HSE06+D3 gives C18H12N4 in P-1 a theoretical band gap of 2.35 eV. r2SCAN predicts that UPSe in P4/nmm, tetragonal (+0.8% uniaxial strain along [001]) has a theoretical band gap of 0.00 eV.